First-principles data

GGA-PBEsol run on niccolite (nickel arsenide), biaxially strained by -1% in the (0001) plane finished: DOS within ~0.2 eV of E_F = 0.535 states/eV per atom, intraband plasma frequency ω_p (isotropic average) = 6.671 eV, bare in-plane plasma frequency ω_p,ab = 6.623 eV, ω_p ∥ c = 6.767 eV, (ρλ)_avg over directions = 8.062 10⁻¹⁶ Ω m², resistivity–mean free path product in the basal plane = 8.211 10⁻¹⁶ Ω m²
r²SCAN run on B2 GaCo finished: DOS within ~0.2 eV of E_F = 0.530 states/eV per atom, mean Fermi speed = 2.774 10⁵ m/s, G_VRH = 83.32 GPa, modulus of elasticity (Hill average) = 219.8 GPa, elastic stiffness c11 = 263.3 GPa, elastic stiffness c12 = 172.4 GPa
PET-OMAD-S (machine-learned potential) run on rock-salt zirconium monocarbide (No. 225), biaxially strained by +3% in the (001) plane finished: lowest optical-branch frequency at the BZ center (negative for an imaginary mode) = 322.3 cm^-1
PET-OMAD-S (machine-learned potential) run on gamma-titanium aluminide (No. 123) finished: G_VRH = 62.61 GPa, modulus of elasticity (Hill average) = 157.2 GPa, elastic stiffness c11 = 171.3 GPa, elastic stiffness c12 = 59.10 GPa, elastic stiffness c13 = 83.79 GPa, elastic stiffness c33 = 167.8 GPa [expt.: TiAl (γ, P4/mmm): shear modulus 70.1 GPa, Young's modulus 170 GPa (approximate value)]